Computed values

transition state of the gas-phase silylation Pt(CH3)2(cod) + SiH4 → Pt(SiH3)(CH3)(cod) + CH4, singlet path, step 2 of 2; cod: 1,5-cyclooctadiene; ωB97X-D3(BJ); bond order (Mayer) of the longer extra carbon–silicon bond joining the two reactants: 0.12; Hirshfeld charge of the first reactant fragment: 0.19 e
the aqueous cleavage of the Hf-O bond of Hf(OH)3-OAl(OH)2(H2O) (a cluster model of doped or mixed HfO2) by HF with H3O⁺, 3 further explicit waters, etchant at 1 mol/L, its parts already together, a path on which the metal first binds the new group; ωB97M-V/C-PCM//B3LYP-D4 (remark: this method missed its lab check; the metal has fewer neighbors than in many solids, so may react far more easily than its film; the metal may hold too few waters; ωB97M-V's barriers on metals are below measured ones; forms with a further bridge, which can be much lower, were left out); overall free-energy barrier ΔG‡ (25 °C, largest climb from the reactants or any earlier minimum): 48.4 kJ mol⁻¹; base-10 logarithm of the per-bond Eyring rate in s⁻¹ at 25 °C and a pre-associated etchant concentration of 1 mol L⁻¹: 4.3
gaseous CaBr2, name: calcium dibromide; ωB97M-V//ωB97X-D3(BJ); E(cation//cation) − E(cation//neutral): -1.11 eV; change in anion energy upon geometry optimization from the neutral structure: -0.19 eV
Cl elimination from cyclo[CH(SiCl)CHCHCHCH]* to give cyclo[CH(Si)CHCHCHCH]* + Cl* on the Si-terminated (011) face of IrSi (b < a < c); r2SCAN+rVV10//rev-vdW-DF2 (remark: not checked against measurements); ΔE of reaction with adsorbates at infinite separation: 0.27 eV
additional ruthenium atom in the amorphous Y2Si2O7 matrix, total charge +3, EF halfway between the band edges, sample mean over cells with the metal at each cell's lowest-energy site; r2SCAN+rVV10 on r2SCAN geometries (remark: not checked against measurements; a learned potential made the glass); E_sol (ref. bulk Ru): 4.06 eV; solution energy relative to a free ruthenium atom: -2.62 eV
Al3Hf (I4/mmm), interstitial C, D022 structure; r²SCAN (remark: not checked against measurements); formation energy relative to the most stable C site in the extreme Al-rich limit, where a native defect has zero formation energy: 0.00 eV; formation energy relative to the most stable C site in the extreme Hf-rich limit, where a native defect has zero formation energy: 0.00 eV; defect formation energy relative to the lowest-energy C site, with chemical potentials halfway between their extremes: 0.00 eV
gas-phase reaction MoOCl4 + SiF(OSiH3)3 → Mo(OSi(OSiH3)3)Cl4F, second reactant: a molecular model of a fluoride; surface modeled: silica; PW6B95-D3(BJ)//ωB97X-D3(BJ) (remark: not checked against measurements); activation enthalpy at 298 K relative to the separated reactants on the singlet surface: 108.8 kJ mol⁻¹
P_Se in free-standing puckered monolayer GeSe; rev-vdW-DF2 (remark: a carrier spreads over the cell; a lower bound, as the guest's own compounds aren't counted; not checked against measurements); neutral formation energy, Ge-rich, with P from black P: 0.92 eV; neutral formation energy, Se-rich, with P from black P: 1.22 eV